{"formula": "Ba2NiIrO6", "sg": "Fm-3m", "xc": "r2SCAN+U", "E_f [eV per atom]": -2.00}